First-principles data

Compound & Space group & System & Functional & Remark & Result \\
\hline
Sr2MnGaO5 & Ima2 & - & r²SCAN+U & - & calculated bandgap 1.5 eV \\
MnTi2I6 & P-31m & - & r²SCAN+U+rVV10 & - & calculated bandgap 2.0 eV \\
iron(III) oxychloride & Pmmn & - & DFT (r2SCAN) & - & maximum local moment m_max 3.74 μB; μ_0M_s 0.00 T; FM stabilisation energy against the most favourable competing order -176 meV per magnetic atom \\
NiPdS2 & Pm & - & DFT (PBE) & - & formation energy -0.4 eV per atom \\
α-NaOH & Cmcm & compare: structure & RPBE against the same structure & - & RPBE energy relative to the lower-energy structure reported for its trial -24 meV atom⁻¹ \\
NiCoO(PO4) & Imma & - & DFT (r2SCAN) & - & cell volume per atom 10 Å3/atom \\
CoIrP & Pnma & - & DFT (r2SCAN) & the magnetic order is undecided & magnetization M 0.4 Bohr magnetons per atom \\
K3Cu3Sb2 & R-3m & - & hybrid DFT (HSE06) & - & calculated bandgap 1.8 eV \\